Simulation summary

| compound | space group | case | functional | remark | result |
|---|---|---|---|---|---|
| Sr5CoP4 | Cmcm | - | r²SCAN | - | theoretical density 3.30 g/cm³; ΔE vs. competing phases 78 meV per atom; atomization energy per atom 3.80 eV atom⁻¹ |
| Zr2TiAs4 | R-3m | no spin | r²SCAN+rVV10 | - | E_f -0.87 eV atom⁻¹ |
| AlFeTi | Cmcm, #63 | (001) surface | PBEsol | - | E_surf 2.09 J/m² |
| Ba₂K₂SCl₄ | P4/nmm, #129 | - | r²SCAN | - | theoretical density 3.07 g/cm³; ΔE vs. competing phases 61 meV per atom; atomization energy per atom 4.00 eV atom⁻¹ |
| InMn₃Cs₃AsF₉ | P4̄2₁m, #113 | - | r²SCAN | - | shear elastic modulus 31 GPa; Young's modulus 79 GPa |
| Ta₂SbO₇ | R3̄, #148 | - | r²SCAN+rVV10 | the magnetic order is undecided | largest local moment 0.13 Bohr magnetons; saturation magnetic polarisation Js 0.08 T; absolute spin polarisation at the Fermi level 3 %; energy of the lowest non-ferromagnetic order relative to the ferromagnetic state 2 meV per magnetic atom |
| Fe2BiO | I41/amd | - | r²SCAN | - | volume per atom 17.7 Å³/atom |
| Be₂MnZrB₂ | P3̄m1, #164 | - | r²SCAN | - | volume per atom 9.8 Å³/atom |
| GaCo₄Mn₂ | P4mm, #99 | - | r²SCAN | - | E_f -0.18 eV atom⁻¹ |
| Ti5CN4 | I4/m | - | r²SCAN | - | theoretical density 5.32 g/cm³; ΔE vs. competing phases 1 meV per atom; atomization energy per atom 6.79 eV atom⁻¹; total density of states (TDOS) at EF 0.38 per eV per atom |
| Mo₃V₂N₆ | P6₃/mcm, #193 | - | r²SCAN | - | E_f -0.85 eV atom⁻¹ |
| SbAsS3 | P21/c | - | r²SCAN+rVV10 | - | shear elastic modulus 14 GPa; Young's modulus 33 GPa |